[DFT (r2SCAN)] Cs₂NaPu₃O₁₂ (R3̄m, #166): ΔE_hull = 28 meV/atom, cohesive energy Ec = 4.95 eV/atom, mass per unit volume = 6.15 g cm⁻³, heat of formation with spin-orbit effects included = -2.467 eV/atom
[hybrid DFT (HSE06)] CrIrSbO₆ (P4₂nm, #102): calculated lowest direct bandgap = 1.70 eV
[DFT (r2SCAN)] filled skutterudite NdRu₄P₁₂: electric field gradient Vzz at Nd = 0.00 ×10²¹ V/m², electric field gradient Vzz at Ru = 7.82 ×10²¹ V/m², ηQ(Ru) = 0.00, magnitude of the Ru quadrupole coupling constant = 87.0 MHz, highest NQR transition frequency for Ru = 26.1 MHz, electric field gradient Vzz at P = -5.66 ×10²¹ V/m²
[r²SCAN+rVV10] C₃₂H₂₂CuF₂N₆S₄ (C2/m, #12): CBM effective mass = 39.00 mₑ
[r²SCAN+rVV10 shifted to the HSE06 gap] C₁₀H₁₈ (P2₁/c, #14): real part of the refractive index for E ∥ c at 589 nm = 1.59, refractive index n along [010] at λ = 589 nm = 1.63, refractive index at 589 nm normal to the bc plane = 1.69
[r²SCAN+U] Ba₃SrU₂O₉ (C2, #5): average volume per atom = 17.3 Å³/atom
[r²SCAN+U] Mn3Fe2Ti(PO4)6 (P1): valence-band separation Ev1 − Ev2 within the VBM spin channel = 0.06 eV, splitting between the highest spin-up and highest spin-down valence states = 0.41 eV
[DFT (r2SCAN)] MgZr₄Zn₅ (P4/mmm, #123): CIELAB lightness L* = 79, CIELAB a* = 1, yellowness (b*) = 0.00, CIELAB chroma = 1
[DFT (r2SCAN)] Y₂ZnSi₂ (P4/mbm, #127): average volume per atom = 20.3 Å³/atom
[DFT (r2SCAN)] Hf₂Ni₂Rh₄C (I4/mmm, #139): D(EF) = 0.024 per eV per atom
[DFT (r2SCAN)] CuAu₄Zn₄ (I4/mmm, #139): σ_abs/V for a small spherical nanoparticle in water at λ = 400–700 nm = 19 μm²/μm³, σ_abs/V for a small spherical nanoparticle in water at λ = 700–1350 nm = 1.7 μm²/μm³
[DFT (r2SCAN)] MgAl₄O₇ (C2/c, #15): average volume per atom = 11.3 Å³/atom
[DFT (r2SCAN)] Sr₂YPt₄Ga₃ (P4̄m2, #115): σ_abs/V for a small spherical nanoparticle in water at λ = 400–700 nm = 23 μm²/μm³, σ_abs/V for a small spherical nanoparticle in water at λ = 700–1350 nm = 7.2 μm²/μm³
[DFT (r2SCAN)] Ti₃BiH (Pm3̄m, #221): Ti–H nearest-neighbor distance = 2.11 Å, Ti–Bi nearest-neighbor distance = 2.98 Å
[DFT (r2SCAN)] CaAl₅ (P6/mmm, #191): Al 3p electron count per atom (filled states) = 2.3, occupied Al 3p band centre relative to EF = -3.70 eV
[DFT (r2SCAN)] PuFe2GeC (Cmcm): occupied Ge 4s band centre relative to EF = -9.49 eV, Ge 4p electron count per atom (filled states) = 3.0, occupied Ge 4p band centre relative to EF = -3.61 eV, C 2p electron count per atom (filled states) = 3.1, occupied C 2p band centre relative to EF = -3.36 eV
[DFT (r2SCAN)] Y₂Ag (Cmcm, #63): electric field gradient Vzz at Ag = -3.35 ×10²¹ V/m², ηQ(Ag) = 0.11
[DFT (r2SCAN)] Sr3MgIn2 (P4/mmm): real dielectric function ε1(633 nm) = -8.0, imaginary part of the dielectric function at 633 nm = 12
[DFT (r2SCAN)] TiPd₃ (P6₃/mmc, #194): ⟨q_Bader⟩(Ti) = 1.59 e, ⟨q_Bader⟩(Pd) = -0.53 e
[r²SCAN+rVV10] KGe2Se4 (Cm): ΔE_hull = 0.0 meV/atom, cohesive energy Ec = 3.46 eV/atom, mass per unit volume = 4.14 g cm⁻³
[hybrid DFT (HSE06)] TlGeRuO₆ (P312, #149): calculated Eg = 2.14 eV
[DFT (r2SCAN)] Na₂CuAs (Cmcm, #63): B/G = 1.63, longitudinal sound velocity vL = 4.11 km s⁻¹, shear wave velocity = 2.39 km s⁻¹, average sound velocity = 2.65 km s⁻¹, characteristic Debye temperature Θ = 287 K, glass limit of κ_lat = 0.66 W m⁻¹ K⁻¹
[DFT (r2SCAN)] MgAg₅ (P6̄2m, #189): intensity reflection coefficient at 450 nm = 88 %, intensity reflection coefficient at 550 nm = 91 %, intensity reflection coefficient at 633 nm = 91 %, intensity reflection coefficient at 650 nm = 91 %
[r²SCAN+rVV10] TiTaS₄ (C2/m, #12): magnitude of the Ta quadrupole coupling constant = 1040 MHz, highest NQR transition frequency for Ta = 220 MHz
[DFT (r2SCAN)] NaTmP₂O₇ (C2, #5): CBM effective mass = 0.50 mₑ
[r²SCAN+rVV10] KSr₃Br₇ (Cmcm, #63): K 3p electron count per atom (filled states) = 6.0, normalized first moment of the occupied K 3p projected density of states about the VBM = -11.85 eV, Br 4p electron count per atom (filled states) = 5.8, normalized first moment of the occupied Br 4p projected density of states about the VBM = -1.39 eV
[r²SCAN + spin-orbit coupling] C₁₃H₂₂O (P2₁, #4): r²SCAN energy gap with spin-orbit interaction = 4.03 eV
[DFT (r2SCAN)] Y₂ZnSi₃ (Imm2, #44): average volume per atom = 19.1 Å³/atom
[DFT (r2SCAN)] LaPd12 (I4/mmm): bulk elastic modulus = 157 GPa
[DFT (r2SCAN)] Mg2Zr4CN (P-3m1): bulk elastic modulus = 100 GPa
[r²SCAN+rVV10] Rb₃UNp₂S₆ (C2/m, #12): ΔE_hull = 0.0 meV/atom, cohesive energy Ec = 4.94 eV/atom, mass per unit volume = 5.62 g cm⁻³, heat of formation with spin-orbit effects included = -1.832 eV/atom
[DFT (r2SCAN)] Ba2AgAu3Sn4 (P-4m2): Sn 5s electron count per atom (filled states) = 1.7, occupied Sn 5s band centre relative to EF = -7.21 eV, Sn 5p electron count per atom (filled states) = 3.2, occupied Sn 5p band centre relative to EF = -2.66 eV